Task: estimate the HISS result for the (100) surface plane of tetragonal CoPt$_{4}$Ni$_{4}$ intermetallic [I4/mmm] (15.8 Å film).
Answer: computed E$_{gap}$ 0.00 eV

Task: estimate the PBEsol result for Mn substituting for W (14-fold site) in TaW7 [Pm-3] (3.57% Mn).
Answer: N(E) within ~0.4 eV of E$_{F}$ 0.574 states/eV per atom